{"compound": "α-Al2O3", "space_group": "R-3c", "system": "F on O's site, charge 0, spin 1/2, about C2 symmetry, nucleus: Al with 5 O at 1.82 to 2.02 Å, with the most spin, mean of 2 alike", "method": "r2SCAN on HSE06 geometries", "remark": "this charge is never the stable one", "quadrupole coupling eQVzz/h of ²⁷Al [MHz]": -5.17, "net spin on the atom (in its Voronoi cell) [electrons]": 0.211}
{"compound": "w-aluminium nitride", "system": "As on the Al site (As_Al), charge -1, spin 1/2, about Cs symmetry, nucleus: Al with 4 N at 1.88 to 1.90 Å, 5.07 Å from the atom with the most spin, mean of 2 alike", "method": "DD-PBE0 on HSE06 geometries", "remark": "this charge is never the stable one", "quadrupole coupling eQVzz/h of ²⁷Al [MHz]": 1.61, "net spin on the atom (in its Voronoi cell) [electrons]": 0.004}